Computed values

Calculations on initially bare Ni(111), after adsorbing 9.6 H per nm² (0.62 nm² cell) with r²SCAN+rVV10 (remark: from a provisional projection; its electronic state is in doubt) yield a mean H-Ni ICOHP (added H bonded to 3 Ni, in an hcp hollow) of -1.50 eV and a mean H-Ni bond order ICOBI (added H bonded to 3 Ni, in an hcp hollow) of 0.21.